{"formula": "tetragonal Fe2NiCuN", "sg": "No. 123", "xc": "r2SCAN", "shortest Ni–N bond length [angstrom]": 1.88, "shortest Fe–N bond length [angstrom]": 1.89, "shortest Fe–Cu bond length [angstrom]": 2.66}